Crystal & Functional & d(Ti-H) to the leaving ligand in the reactant [Å] & Overall Wiberg-Mayer bond order between the leaving ligand and the rest of the complex & Inverse compliance constant of the breaking bond [N/m] & Bader charge of the leaving ligand in the reactant [e] & Electronic bond dissociation energy without fragment relaxation [kJ/mol] \\
\hline
the gas-phase reaction TiH → Ti + H & PBE0-D3(BJ) & 1.757 & 0.84 & 143 & -0.58 & 257 \\